DFT results

TaTiIr2 (space group P4/mmm) was studied in MACE-MPA-0 (machine-learned potential), where its elastic modulus C<sub>44</sub> equals 87.28 GPa, its Poisson's ratio (Voigt–Reuss–Hill average) equals 0.344, its speed of sound (longitudinal, polycrystalline) equals 4.874 km/s, its v<sub>t</sub> (polycrystal) equals 2.378 km/s and its θ<sub>D</sub> from the mean sound velocity equals 319.4 K.

Within DFT-PBEsol, KHgAs3O6 (space group R3) is found to have a density of 4.383 g/cm^3, a ⟨d<sub>NN</sub>⟩ of 1.879 Å, a lattice parameter along the a axis of 9.808 Å, a c-axis lattice parameter of 7.646 Å and a mean K-site bond distance (CN = 9) of 3.128 Å.